r²SCAN+rVV10 predicts that the (010) face of orthorhombic NiSi (Pnma, b shortest), initially bare, with iodine adsorbed at an areal density of 7.1 atoms nm⁻² (A = 1.13 nm² per surface cell) (remark: a rebuilt layer, which a real surface needn't reach; from a provisional projection; the starting surface has a lower form) has an average ICOHP per intact back bond to Ni or Si prior to modification, for surface Si subsequently coordinated by 1 added I of -2.25 eV and an ICOHP averaged over the intact back bonds from surface Si carrying 1 added I to its Ni and Si neighbors, after modification of -2.16 eV.